{"compound": "orthorhombic Na2Pd3O4", "space_group": "Immm", "method": "r2SCAN+rVV10", "ΔEf [eV atom⁻¹]": -1.02}
{"compound": "monoclinic ZrSnO4", "space_group": "C2/c", "method": "HSE06", "computed lowest direct bandgap [eV]": 5.173}
{"compound": "rhombohedral Sc2Se3", "space_group": "R-3", "method": "PBEsol", "frequency of the lowest Γ-point optical mode (negative values denote imaginary frequencies) [cm-1]": 90.65}
{"compound": "orthorhombic Ba2Mg3CdSb4", "space_group": "C222", "method": "TASK", "computed Eg [eV]": 1.18}
{"compound": "tetragonal MoCu4", "space_group": "I4/m", "method": "HSE06", "ΔEf [eV atom⁻¹]": 0.42}
{"compound": "monoclinic HfPt2S3Se3", "space_group": "Cm", "method": "r2SCAN+D3(BJ)", "CBM effective mass [mₑ]": 0.46}
{"compound": "rhombohedral Au3InSnBi", "space_group": "R3", "system": "sheared by +5.4% between the [11-20] and [1-100] axes", "method": "HSE06", "computed Eg [eV]": 0.00}
{"compound": "trigonal MgPt3In2", "space_group": "P-3m1", "method": "PBEsol", "Drude ħω_p (rms average over x, y and z) [eV]": 7.505, "Drude ħω_p (ab-plane component) [eV]": 7.551, "Drude plasma energy ħω_p along the c axis [eV]": 7.413, "orientation-averaged ρλ product [10⁻¹⁶ Ω m²]": 8.694, "(ρλ)_ab [10⁻¹⁶ Ω m²]": 8.568, "ρλ along the c-axis [10⁻¹⁶ Ω m²]": 8.958}